According to r²SCAN, vanadium incorporated on the Ta sublattice (site 2 of 2) in anosovite-type tantalum(V) nitride (on 1 of 18 sublattice sites) has a lattice constant a of 3.865 Å, a lattice constant b of 10.22 Å, a lattice constant c of 10.29 Å, a mean distance from the doped site to its 6 nearest neighbours of 2.061 Å and a change in volume per atom of -0.719 %.